First-principles data

Q: What does PBE+D3(BJ) give for the (0001) corundum-type In2O3 surface (7.3 Å film) (remark: doubtful: it includes the strain energy of another functional's geometry)?
A: The surface energy γ is 1.3 J/m2.